Calculated properties

With DFT-r2SCAN, we obtain for a Ga atom (bonded to 4 O; 3.02 Å from the defect) at an O vacancy holding one H (charge -1; as H on metal; the missing O was bonded to 3 Ga; nearest metals Ga at 1.7 Å, Ga at 1.8 Å, Ga at 2.2 Å, In at 3.2 Å and Ga at 3.4 Å) in a-In-Ga-O (cation ratio In:Ga = 1:5) (remark: not checked against measurements; a learned potential made the glass; metals trap two of the electrons, and in HSE06 such forms are almost never as stable as charge +1; without the cell's charged background, about 0.2 eV higher per unit of positive charge; with the core hole its sign may differ) an initial-state Ga 1s core-level shift (CLS) from the mean Ga binding energy in the defect-free film of -0.23 eV and an initial-state ΔBE(Ga 1s) vs. the same atom without the defect of 0.04 eV.